First-principles data

crystal; symmetry; system; theory; remark; result
LuP2O4Cl; P4/mmm; -; DFT (PBEsol); without LO-TO splitting; top zone-centre optical mode 597 cm⁻¹
IrRh2Zn; I-4m2, tetragonal; -; SCAN+rVV10; -; atomic volume 13.3 Å³ per atom
Mn2CdHgS3Se; Pm, monoclinic; on the lattice of Zn2CdHgS3Se; hybrid DFT (HSE06); -; "nearest-neighbor distance averaged over all atoms 2.443 Å; average nearest-neighbor distance at the 4-coordinate Mn site 2.432 Å"
Si2CN4; Aea2, orthorhombic; -; MS0; -; formation enthalpy -0.68 eV per atom